Computed values

## Li2AgSn2 [I4_1/amd]
r2SCAN results
crystallographic density Dx: 5.67 g/cm³
E_compound − E_competing phases: -27 meV/atom
cohesive energy: 2.83 eV/atom
DOS at the Fermi level: 0.22 per eV per atom